Calculated properties

Crystal & Case & Functional & Remark & Result \\
\hline
the aqueous cleavage of the Al-O bond of AlF2(H2O)-OAl(OH)2(H2O) (a cluster model of Al2O3) by water & 3 further explicit waters, in pure water, hydrolysis & ωB97M-V/C-PCM//B3LYP-D4 & this method missed its lab check; includes the metal's uptake of water; the metal may hold too few waters; forms with a further bridge, which can be much lower, were left out & ΔGRC relative to isolated reactants (T = 25 °C) -57.1 kJ/mol; ΔGTS relative to the free reactants for Al–O bond scission at 25 °C -0.1 kJ/mol; G(product complex) − G(separated reactants) at 25 °C -16.7 kJ/mol \\
the aqueous cleavage of the Si-N bond of SiF3-NH2 (a cluster model of silicon nitride) by F⁻ & 3 further explicit waters, etchant at 1 mol/L, associative path & r2SCAN-D4/SMD//B3LYP-D4 & this method missed its lab check & ΔGRC relative to isolated reactants (T = 25 °C) 33.4 kJ/mol; Gibbs free energy of the first intermediate (adduct) relative to the separated reactants at 25 °C -29.2 kJ/mol; ΔG‡(TS2) with respect to the separated reactants for Si–O bond formation at 25 °C 8.4 kJ/mol; Gibbs energy ΔG of the 2nd intermediate (addition complex) relative to the infinitely separated reactants at 25 °C 4.0 kJ/mol; ΔG(INT3, adduct) vs. separated reactants at 25 °C -76.5 kJ/mol; free energy of the Si–N bond-breaking transition state TS4 relative to the isolated reactants at 25 °C -38.4 kJ/mol \\
aqueous cleavage of the Si-O bond of SiF2-O in the ring SiF2O(SiH2O)4 (a cluster model of SiO2) by HF & 3 further explicit waters, etchant at 1 mol/L, associative path & r2SCAN-D4/SMD//B3LYP-D4 & this method missed its lab check & ΔGRC relative to isolated reactants (T = 25 °C) 19.4 kJ/mol; first transition-state free energy with respect to infinitely separated reactants (silicon–fluorine bond formation and hydrogen transfer, 25 °C) 32.2 kJ/mol; free energy ΔG of the reaction intermediate referenced to infinitely separated reactants (adduct, 25 °C) 12.3 kJ/mol; ΔG(separated reactants → TS2) for Si–O bond cleavage with transfer of hydrogen at 25 °C 42.2 kJ/mol; G(product complex) − G(separated reactants) at 25 °C 20.1 kJ/mol \\
aqueous silicon oxynitride etch step in which water breaks the Si-O bond of the model cluster Si(NHSiH₃)(OSiH₃)(OH)-OSiH₃ with the help of H₃PO₄ & 3 further explicit waters, etchant at 1 mol/L, associative path & ωB97M-V/SMD//B3LYP-D4 & this method missed its lab check & ΔGRC relative to isolated reactants (T = 25 °C) 36.4 kJ/mol; first transition-state free energy referenced to the reactants at infinite separation (silicon–oxygen bond formation, 25 °C) 61.6 kJ/mol; Gibbs free energy of the first intermediate (adduct) relative to the separated reactants at 25 °C 50.0 kJ/mol; Gibbs free energy of TS2 (2 H transfers) relative to the separated reactants at 25 °C 51.6 kJ/mol; Gibbs energy ΔG of the 2nd intermediate (addition complex) relative to the infinitely separated reactants at 25 °C 34.8 kJ/mol; ΔG(TS3, 2 H transfers) vs. separated reactants at 25 °C 79.0 kJ/mol \\
aqueous Ge-Si scission with F⁻ as the etching species (GeH(SiH₃)(OH)-SiH₃ cluster for SiGe) & 3 further explicit waters, etchant at 1 mol/L, direct path with no adduct & ωB97M-V/SMD//B3LYP-D4 & this method missed its lab check & ΔGRC relative to isolated reactants (T = 25 °C) 25.4 kJ/mol; ΔG(INT) relative to isolated reactants (bond cleaved, new group on central atom, T = 25 °C) 130.2 kJ/mol; ΔG of TS2 vs. separated reactants (H transfer, 25 °C) 136.8 kJ/mol; G(product complex) − G(separated reactants) at 25 °C 24.5 kJ/mol \\
the aqueous cleavage of the Si-O bond of Si(OSiH3)2F-OSiH3 (a cluster model of SiO2) by H3PO4 with H3O⁺ & 3 further explicit waters, etchant at 1 mol/L, its parts already together, associative path & ωB97M-V/SMD//B3LYP-D4 & this method missed its lab check & ΔGRC relative to isolated reactants (T = 25 °C) 19.3 kJ/mol; first transition-state free energy referenced to the reactants at infinite separation (silicon–oxygen bond formation, 25 °C) 52.0 kJ/mol; Gibbs free energy of the first intermediate (adduct) relative to the separated reactants at 25 °C 43.4 kJ/mol; Gibbs energy ΔG of the 2nd intermediate (addition complex) relative to the infinitely separated reactants at 25 °C 58.9 kJ/mol; relative Gibbs energy of TS3 (Si-O scission, 25 °C, separated reactants = 0) 60.8 kJ/mol; G(product complex) − G(separated reactants) at 25 °C 35.8 kJ/mol \\
the aqueous cleavage of the Si-N bond of Si(OH)3-NHSiH3 (a cluster model of silicon nitride) by NH2OH (by its O) & 3 further explicit waters, etchant at 1 mol/L, associative path & LC-ωPBE-D3(BJ)/SMD//B3LYP-D4 & this method missed its lab check & ΔGRC relative to isolated reactants (T = 25 °C) 15.7 kJ/mol; first transition-state free energy referenced to the reactants at infinite separation (silicon–oxygen bond formation, 25 °C) 79.0 kJ/mol; Gibbs free energy of the first intermediate (adduct) relative to the separated reactants at 25 °C 49.6 kJ/mol; ΔG of TS2 vs. separated reactants (H transfer, 25 °C) 49.2 kJ/mol; Gibbs energy ΔG of the 2nd intermediate (addition complex) relative to the infinitely separated reactants at 25 °C 37.5 kJ/mol; relative Gibbs energy of TS3 (Si-N scission, 25 °C, separated reactants = 0) 44.2 kJ/mol \\
Si–O bond cleavage in Si(OH)₃-OSiH₃ (a cluster model of SiO₂) by OH⁻ in aqueous solution & 1 further explicit water, etchant at 1 mol/L, associative path & DLPNO-CCSD(T)/CBS//B3LYP-D4 plus ωB97M-V/SMD solvation & this method missed its lab check; with so few waters the separated reactants lie too high, so the etchant seems too reactive & ΔGRC relative to isolated reactants (T = 25 °C) -30.8 kJ/mol; first transition-state free energy with respect to infinitely separated reactants (silicon–oxygen bond formation and hydrogen transfer, 25 °C) 21.1 kJ/mol; free energy ΔG of the reaction intermediate referenced to infinitely separated reactants (adduct, 25 °C) -24.5 kJ/mol; Gibbs free energy of TS2 (Si–O bond cleavage) relative to the separated reactants at 25 °C 1.9 kJ/mol; G(product complex) − G(separated reactants) at 25 °C -30.7 kJ/mol \\
the aqueous cleavage of the Si-O bond of SiF3-OB(OH)2 (a cluster model of borosilicate glass) by HF & 3 further explicit waters, etchant at 1 mol/L, associative path & ωB97M-V/C-PCM//B3LYP-D4 & this method missed its lab check & ΔGRC relative to isolated reactants (T = 25 °C) 32.6 kJ/mol; first transition-state free energy with respect to infinitely separated reactants (silicon–fluorine bond formation and hydrogen transfer, 25 °C) 37.1 kJ/mol; Gibbs free energy of the first intermediate (adduct) relative to the separated reactants at 25 °C 6.3 kJ/mol; G_rel of the second TS (H transfer and Si–O bond formation, 25 °C, zero at the isolated reactants) 34.2 kJ/mol; Gibbs energy ΔG of the 2nd intermediate (addition complex) relative to the infinitely separated reactants at 25 °C 15.4 kJ/mol; ΔG(INT3, adduct) vs. separated reactants at 25 °C -2.3 kJ/mol \\
the aqueous cleavage of the Si-O bond of Si(OH)2F-OSiH3 (a cluster model of SiO2) by acid hydrolysis with H3O⁺ & no further explicit waters, etchant at 1 mol/L, associative path & r2SCAN-D4/SMD//B3LYP-D4 & this method missed its lab check; with so few waters the separated reactants lie too high, so the etchant seems too reactive & ΔGRC relative to isolated reactants (T = 25 °C) 2.7 kJ/mol; first transition-state free energy with respect to infinitely separated reactants (silicon–oxygen bond formation and hydrogen transfer, 25 °C) 85.2 kJ/mol; free energy ΔG of the reaction intermediate referenced to infinitely separated reactants (adduct, 25 °C) 55.7 kJ/mol; Gibbs free energy of TS2 (Si–O bond cleavage) relative to the separated reactants at 25 °C 81.3 kJ/mol; G(product complex) − G(separated reactants) at 25 °C 39.6 kJ/mol \\
the aqueous cleavage of the Ge-O bond of GeCl3-OGeH3 (a cluster model of GeO2) by HF & 3 further explicit waters, etchant at 1 mol/L, associative path & LC-ωPBE-D3(BJ)/SMD//B3LYP-D4 & this method missed its lab check & ΔGRC relative to isolated reactants (T = 25 °C) 32.9 kJ/mol; G_rel of the 1st TS (Ge–F formation with 2-fold H transfer, 25 °C, separated reactants as reference) 43.6 kJ/mol; Gibbs free energy of the first intermediate (adduct) relative to the separated reactants at 25 °C 23.8 kJ/mol; G_rel of the second TS (H transfer and Ge–O bond formation, 25 °C, zero at the isolated reactants) 47.7 kJ/mol; Gibbs energy ΔG of the 2nd intermediate (addition complex) relative to the infinitely separated reactants at 25 °C 12.9 kJ/mol; ΔG‡ for Ge-O cleavage with H transfer via TS3 measured from the separated reactants at 25 °C 47.9 kJ/mol \\
aqueous cleavage of the Si-N bond of Si(NH2)3-N(SiH3)2 (a cluster model of silicon nitride) by HO2⁻ (keeping its O-O bond) & 3 further explicit waters, etchant at 1 mol/L, associative path & PBE0-D3(BJ)/SMD//B3LYP-D4 & this method missed its lab check & ΔGRC relative to isolated reactants (T = 25 °C) 12.9 kJ/mol; first transition-state free energy referenced to the reactants at infinite separation (silicon–oxygen bond formation, 25 °C) 41.8 kJ/mol; free energy ΔG of the reaction intermediate referenced to infinitely separated reactants (adduct, 25 °C) 31.8 kJ/mol; ΔG(separated reactants → TS2) for Si–N bond cleavage with transfer of hydrogen at 25 °C 66.7 kJ/mol; G(product complex) − G(separated reactants) at 25 °C -11.9 kJ/mol \\
H₃PO₄ attack on a Si(CH₃)(NH₂)₂-NHSiH₃ cluster representing SiCN with Si–N bond rupture in aqueous medium & 3 further explicit waters, etchant at 1 mol/L, associative path & ωB97M-V/SMD//B3LYP-D4 & this method missed its lab check & ΔGRC relative to isolated reactants (T = 25 °C) -13.9 kJ/mol; first transition-state free energy referenced to the reactants at infinite separation (silicon–oxygen bond formation, 25 °C) 8.2 kJ/mol; Gibbs free energy of the first intermediate (adduct) relative to the separated reactants at 25 °C -31.3 kJ/mol; Gibbs free energy of TS2 (2 H transfers) relative to the separated reactants at 25 °C -20.3 kJ/mol; Gibbs energy ΔG of the 2nd intermediate (addition complex) relative to the infinitely separated reactants at 25 °C -63.1 kJ/mol; ΔG(TS3, 2 H transfers) vs. separated reactants at 25 °C -0.5 kJ/mol \\
combined attack of HF and H₃O⁺ in aqueous solution that cleaves the Si–N bond at a Si(OH)-NH vertex of the Si₄(NH)₆ cage (silicon nitride cluster model, H on the other vertices) & 3 further explicit waters, etchant at 1 mol/L, its parts already together, direct path with no adduct & PBE0-D3(BJ)/SMD//B3LYP-D4 & this method missed its lab check & ΔGRC relative to isolated reactants (T = 25 °C) -36.6 kJ/mol; activation free energy with respect to the isolated reactants at 25 °C (Si–F formation with Si–N scission) -13.7 kJ/mol; G(product complex) − G(separated reactants) at 25 °C -152.1 kJ/mol \\
the aqueous oxidation of the Si-H bond of Si(SiH3)2F-H (a cluster model of silicon) by peracetic acid & 3 further explicit waters, etchant at 1 mol/L, multistep oxidation & LC-ωPBE-D3(BJ)/SMD//B3LYP-D4 & this method missed its lab check & ΔGRC relative to isolated reactants (T = 25 °C) 24.3 kJ/mol; G_rel of the 1st TS (Si–O formation with 2-fold H transfer, 25 °C, separated reactants as reference) 39.6 kJ/mol; free energy ΔG of the reaction intermediate referenced to infinitely separated reactants (adduct, 25 °C) 39.0 kJ/mol; ΔG‡ of TS2 for H transfer with O–H formation, Si–H cleavage and O–O cleavage at 25 °C, measured from the separated reactants 102.2 kJ/mol; G(product complex) − G(separated reactants) at 25 °C -424.1 kJ/mol \\
the aqueous cleavage of the Si-H bond of SiH(SiH3)2-H (a cluster model of silicon) by F⁻ & 3 further explicit waters, etchant at 1 mol/L, associative path & PBE0-D3(BJ)/SMD//B3LYP-D4 & this method missed its lab check & ΔGRC relative to isolated reactants (T = 25 °C) 34.8 kJ/mol; first transition-state free energy referenced to the reactants at infinite separation (silicon–fluorine bond formation, 25 °C) 71.1 kJ/mol; free energy ΔG of the reaction intermediate referenced to infinitely separated reactants (adduct, 25 °C) 57.8 kJ/mol; free energy of the second transition state (Si–H bond breaking and hydrogen transfer) with respect to the isolated reactants at 25 °C 110.9 kJ/mol; G(product complex) − G(separated reactants) at 25 °C 7.3 kJ/mol \\
aqueous oxidation of the Si-B bond of SiH2(OH)-BH3⁻ (a cluster model of boron-doped silicon) by HO2⁻ & 3 further explicit waters, etchant at 1 mol/L, one-step oxidation & DLPNO-CCSD(T)/CBS//B3LYP-D4 plus ωB97M-V/SMD solvation & this method missed its lab check; continuum solvation is poor at so high a charge & ΔGRC relative to isolated reactants (T = 25 °C) 17.5 kJ/mol; Gibbs energy of the transition state relative to the separated reactants (Si-O forms, B-O forms, Si-B breaks, O-O breaks and H transfer, 25 °C) 76.1 kJ/mol; G(product complex) − G(separated reactants) at 25 °C -481.6 kJ/mol \\
H2NCH2CH2NH2-assisted aqueous reaction Si(NH₂)₃-N(SiH₃)₂ + H2O (Si–N cleavage, silicon nitride cluster model) & 3 further explicit waters, etchant at 1 mol/L, associative path & LC-ωPBE-D3(BJ)/SMD//B3LYP-D4 & this method missed its lab check & ΔGRC relative to isolated reactants (T = 25 °C) 17.5 kJ/mol; first transition-state free energy with respect to infinitely separated reactants (silicon–oxygen bond formation and hydrogen transfer, 25 °C) 63.4 kJ/mol; Gibbs free energy of the first intermediate (adduct) relative to the separated reactants at 25 °C 57.7 kJ/mol; ΔG of TS2 vs. separated reactants (H transfer, 25 °C) 61.9 kJ/mol; Gibbs energy ΔG of the 2nd intermediate (addition complex) relative to the infinitely separated reactants at 25 °C 1.2 kJ/mol; relative Gibbs energy of TS3 (Si-N scission, 25 °C, separated reactants = 0) 79.3 kJ/mol \\
Si-N bond breaking by H₃PO₄(aq) in a cluster model of polysilazane or H-rich silicon nitride (SiH(NH₂)₂-NHSiH₃) & 3 further explicit waters, etchant at 1 mol/L, associative path & LC-ωPBE-D3(BJ)/SMD//B3LYP-D4 & this method missed its lab check & ΔGRC relative to isolated reactants (T = 25 °C) -5.8 kJ/mol; first transition-state free energy referenced to the reactants at infinite separation (silicon–oxygen bond formation, 25 °C) -0.9 kJ/mol; Gibbs free energy of the first intermediate (adduct) relative to the separated reactants at 25 °C -37.7 kJ/mol; Gibbs free energy of TS2 (2 H transfers) relative to the separated reactants at 25 °C -25.0 kJ/mol; Gibbs energy ΔG of the 2nd intermediate (addition complex) relative to the infinitely separated reactants at 25 °C -73.0 kJ/mol; G(TS3) − ΣG(isolated reactants) for Si–O bond making with H transfer at 25 °C -53.1 kJ/mol \\
aqueous HF/acetic acid etch step that breaks the Si-O bond of the SiO₂ model cluster Si(OSiH₃)(OH)₂-OSiH₃ & 3 further explicit waters, etchant at 1 mol/L, its parts already together, associative path & PBE0-D3(BJ)/SMD//B3LYP-D4 & this method missed its lab check & ΔGRC relative to isolated reactants (T = 25 °C) 14.3 kJ/mol; first transition-state free energy referenced to the reactants at infinite separation (silicon–fluorine bond formation, 25 °C) 56.5 kJ/mol; Gibbs free energy of the first intermediate (adduct) relative to the separated reactants at 25 °C 37.6 kJ/mol; Gibbs energy ΔG of the 2nd intermediate (addition complex) relative to the infinitely separated reactants at 25 °C 40.7 kJ/mol; G(product complex) − G(separated reactants) at 25 °C 12.8 kJ/mol \\
Ge–Si bond cleavage in Ge(SiH₃)(OH)₂-SiH₃ (a cluster model of SiGe) by HF₂⁻ in aqueous solution & 2 further explicit waters, etchant at 1 mol/L, associative path & LC-ωPBE-D3(BJ)/SMD//B3LYP-D4 & this method missed its lab check & ΔGRC relative to isolated reactants (T = 25 °C) 18.4 kJ/mol; G_rel of the 1st TS (Ge–F formation with 3-fold H transfer, 25 °C, separated reactants as reference) 59.5 kJ/mol; free energy ΔG of the reaction intermediate referenced to infinitely separated reactants (adduct, 25 °C) 42.6 kJ/mol; Gibbs energy change from the separated reactants to transition state 2 (Ge–Si bond scission accompanied by 2 hydrogen transfers) at 25 °C 149.5 kJ/mol; G(product complex) − G(separated reactants) at 25 °C -19.2 kJ/mol \\
aqueous cleavage of the Si-C bond of Si(OH)3-CH2OH (a cluster model of a low-k film, as made or after a plasma) by water & 3 further explicit waters, in pure water, associative path & PBE0-D3(BJ)/SMD//B3LYP-D4 & this method missed its lab check & ΔGRC relative to isolated reactants (T = 25 °C) 7.1 kJ/mol; free energy ΔG of the reaction intermediate referenced to infinitely separated reactants (adduct, 25 °C) 79.0 kJ/mol; ΔG‡(TS2) with respect to the separated reactants for Si–C scission with H transfer at 25 °C 169.9 kJ/mol; G(product complex) − G(separated reactants) at 25 °C -104.1 kJ/mol \\
aqueous oxidation of the Si-Si bond of SiH2(OH)-Si(SiH3)(GeH3)2 (a cluster model of SiGe) by peracetic acid & 3 further explicit waters, etchant at 1 mol/L, multistep oxidation & r2SCAN-D4/SMD//B3LYP-D4 & this method missed its lab check & ΔGRC relative to isolated reactants (T = 25 °C) 21.1 kJ/mol; first transition-state free energy with respect to infinitely separated reactants (silicon–oxygen bond formation and hydrogen transfer, 25 °C) 73.4 kJ/mol; free energy ΔG of the reaction intermediate referenced to infinitely separated reactants (adduct, 25 °C) 52.1 kJ/mol; Gibbs energy at 25 °C of the 2nd TS (forming bond Si–O, breaking bonds Si–Si and O–O) minus that of the separated reactants 41.8 kJ/mol; G(product complex) − G(separated reactants) at 25 °C -475.1 kJ/mol \\
the aqueous cleavage of the Si-B bond of SiH2(OH)-BH3⁻ (a cluster model of boron-doped silicon) by OH⁻ & 3 further explicit waters, etchant at 1 mol/L, direct path with no adduct & LC-ωPBE-D3(BJ)/SMD//B3LYP-D4 & this method missed its lab check; continuum solvation is poor at so high a charge & ΔGRC relative to isolated reactants (T = 25 °C) 29.1 kJ/mol; ΔG(TS1) vs. separated reactants (H transfer, 25 °C) 160.0 kJ/mol; free energy ΔG_int at 25 °C of the reaction intermediate prior to bond scission relative to the free reactants 83.6 kJ/mol; Gibbs energy of the second transition state relative to the separated reactants (Si-O forms, Si-B breaks and H transfer, 25 °C) 99.5 kJ/mol; G(product complex) − G(separated reactants) at 25 °C -86.1 kJ/mol \\
aqueous Ge-Si oxidation by CH3CO3H (SiGe cluster model: Ge(OH)₂F-SiH₃) & 3 further explicit waters, etchant at 1 mol/L, multistep oxidation & ωB97M-V/C-PCM//B3LYP-D4 & this method missed its lab check & ΔGRC relative to isolated reactants (T = 25 °C) 12.3 kJ/mol; free energy ΔG of the reaction intermediate referenced to infinitely separated reactants (adduct, 25 °C) 44.4 kJ/mol; TS2 free energy at 25 °C referenced to infinitely separated reactants (Si-O bond making, Ge-Si and O-O bond breaking, H transfer) 77.4 kJ/mol; G(product complex) − G(separated reactants) at 25 °C -418.5 kJ/mol \\
aqueous-phase Si–N bond breaking by H₂SO₄ in silicon nitride modeled by the Si(NH₂)₂(OH)-NHSiH₃ cluster & 3 further explicit waters, etchant at 1 mol/L, its parts already together, associative path & PBE0-D3(BJ)/SMD//B3LYP-D4 & this method missed its lab check & ΔGRC relative to isolated reactants (T = 25 °C) -39.4 kJ/mol; first transition-state free energy with respect to infinitely separated reactants (silicon–oxygen bond formation and hydrogen transfer, 25 °C) -24.0 kJ/mol; Gibbs free energy of the first intermediate (adduct) relative to the separated reactants at 25 °C -80.8 kJ/mol; ΔG‡(TS2) with respect to the separated reactants for Si–O bond formation at 25 °C -50.0 kJ/mol; Gibbs energy ΔG of the 2nd intermediate (addition complex) relative to the infinitely separated reactants at 25 °C -65.1 kJ/mol; ΔG‡ for Si-O cleavage with H transfer via TS3 measured from the separated reactants at 25 °C -55.3 kJ/mol \\
the aqueous cleavage of the Al-O bond of Al(OH)2(H2O)-OSi(OH)3 (a cluster model of a silicate of Al) by OH⁻ & 3 further explicit waters, etchant at 1 mol/L & LC-ωPBE-D3(BJ)/SMD//B3LYP-D4 & this method missed its lab check; includes the metal's uptake of water; the metal may hold too few waters; forms with a further bridge, which can be much lower, were left out & ΔGRC relative to isolated reactants (T = 25 °C) -67.1 kJ/mol; G(product complex) − G(separated reactants) at 25 °C -50.7 kJ/mol \\
aqueous cleavage of the Hf-O bond of Hf(OH)3-OY(OH)2(H2O) (a cluster model of doped or mixed HfO2) by water & 3 further explicit waters, in pure water, hydrolysis & ωB97M-V/C-PCM//B3LYP-D4 & this method missed its lab check; includes the metal's uptake of water; the metal may hold too few waters; forms with a further bridge, which can be much lower, were left out & ΔGRC relative to isolated reactants (T = 25 °C) -148.0 kJ/mol; ΔGTS relative to the free reactants for Hf–O bond scission at 25 °C -65.0 kJ/mol; G(product complex) − G(separated reactants) at 25 °C -51.4 kJ/mol \\
rupture of the Si–Br bond of the post-halogen-etch silicon model cluster Si(SiH₃)₃–Br by HF(aq) & 3 further explicit waters, etchant at 1 mol/L, associative path & ωB97M-V/SMD//B3LYP-D4 & this method missed its lab check & ΔGRC relative to isolated reactants (T = 25 °C) 28.4 kJ/mol; G_rel of the 1st TS (Si–F formation with 2-fold H transfer, 25 °C, separated reactants as reference) 32.2 kJ/mol; free energy ΔG of the reaction intermediate referenced to infinitely separated reactants (adduct, 25 °C) -2.8 kJ/mol; G(product complex) − G(separated reactants) at 25 °C -11.1 kJ/mol \\
aqueous cleavage of the Hf-O bond of Hf(OH)3-OY(OH)2(H2O) (a cluster model of doped or mixed HfO2) by OH⁻ & 3 further explicit waters, etchant at 1 mol/L, hydrolysis & ωB97M-V/SMD//B3LYP-D4 & this method missed its lab check; includes the metal's uptake of water; the metal may hold too few waters; forms with a further bridge, which can be much lower, were left out & ΔGRC relative to isolated reactants (T = 25 °C) -126.8 kJ/mol; ΔGTS relative to the free reactants for Hf–O bond scission at 25 °C -63.3 kJ/mol; G(product complex) − G(separated reactants) at 25 °C -71.2 kJ/mol \\
the aqueous cleavage of the Ge-Ge bond of GeH(GeH3)(OH)-GeH3 (a cluster model of germanium) by OH⁻ & 3 further explicit waters, etchant at 1 mol/L, associative path & LC-ωPBE-D3(BJ)/SMD//B3LYP-D4 & this method missed its lab check & ΔGRC relative to isolated reactants (T = 25 °C) 17.6 kJ/mol; first transition-state free energy with respect to infinitely separated reactants (germanium–oxygen bond formation and hydrogen transfer, 25 °C) 44.3 kJ/mol; Gibbs free energy of the first intermediate (adduct) relative to the separated reactants at 25 °C 41.1 kJ/mol; G(TS2) − G(separated reactants) for the Ge–Ge bond-breaking step at 25 °C 89.6 kJ/mol; Gibbs free energy of the second intermediate (bond cleaved, new group on the central atom) relative to the separated reactants at 25 °C 75.9 kJ/mol; Gibbs energy ΔG of transition state 3 (hydrogen transfer step) with respect to infinitely separated reactants at 25 °C 88.2 kJ/mol \\
aqueous cleavage of the Ge-Ge bond of Ge(GeH3)(OH)2-GeH3 (a cluster model of germanium) by water (helped by ethylenediamine) & 3 further explicit waters, etchant at 1 mol/L, associative path & LC-ωPBE-D3(BJ)/SMD//B3LYP-D4 & this method missed its lab check & ΔGRC relative to isolated reactants (T = 25 °C) 14.8 kJ/mol; Gibbs free energy of the first intermediate (adduct) relative to the separated reactants at 25 °C 56.5 kJ/mol; G(TS2) − G(separated reactants) for the Ge–Ge bond-breaking step at 25 °C 94.6 kJ/mol; Gibbs free energy of the second intermediate (bond cleaved, new group on the central atom) relative to the separated reactants at 25 °C 73.1 kJ/mol; Gibbs energy ΔG of transition state 3 (hydrogen transfer step) with respect to infinitely separated reactants at 25 °C 95.0 kJ/mol; G(product complex) − G(separated reactants) at 25 °C 5.1 kJ/mol \\